Calculated properties

[GGA-PBEsol] ZnGaSnSb3 (Imm2, #44), (010) face, 8.9 Å film: surface energy = 0.53 J/m²
[r²SCAN] W3MoCrN5 (P3m1, #156): density of states within about 0.4 eV of the Fermi level = 0.634 states/eV per atom
[GGA-PBEsol] WMn4Al (F-43m): lattice constant a = 6.572 Å
[r2SCAN+D3(BJ)-ATM] In3Se2 (R-3m, #166), neutral selenium-on-indium antisite (Se_In) (next to 3 In and 3 Se), 35-atom cell: density of states within about 0.4 eV of the Fermi level = 0.319 states/eV per atom